{"compound": "the gas-phase reaction V(NtBu)(OMe)3 → V(NtBu)(OMe)2 + OMe", "method": "a collision-limit estimate on CCSD(T)//PBE0-D3(BJ)", "remark": "not checked against measurements", "log10 of the upper limit to the high-pressure-limit rate constant (s⁻¹) at 200 °C": -20.5, "log10 of the upper limit to the high-pressure-limit rate constant (s⁻¹) at 300 °C": -13.4, "log10 of the upper limit to the high-pressure-limit rate constant (s⁻¹) at 400 °C": -8.4}